Computed values

Crystal	Symmetry	Case	Theory	Remark	Result
Sn2Si3Ge5	Cm	B substituting for Si (site 2 of 3), 1 in 9	DFT (PBE)	doubtful	substitution energy 1.08 eV
NbSnS4	C2/m	-	optB88-vdW	-	theoretical band gap 0.00 eV
CsCdBr3	P63/mmc	(10-10) surface, 19.8 Å film	HSE06@PBE	-	electron affinity 2.43 eV
MnS	R-3m	Sb substitutional on S, 1 out of 14	DFT (PBEsol)	doubtful: the moment doesn't fit the electron count, so bands are partly filled on this k-mesh	theoretical gap between filled and empty levels 0.000 eV; theoretical widest gap near the Fermi level 0.214 eV
Sb2OTe2	C2/m	-	PBE+D3(BJ)	-	formation energy -0.48 eV/atom
Cs2MnHF5	I4mm	-	revPBE	doubtful: it includes the strain energy of another functional's geometry	formation energy -2.18 eV/atom
Zr2Al	I4/mcm	-	r2SCAN meta-GGA	-	density of states within about 0.2 eV of the Fermi level 1.010 states/eV per atom
TiCo2Al	P4/mmm	(110) surface, 4.1 Å film	DFT (PBEsol)	-	work function 4.59 eV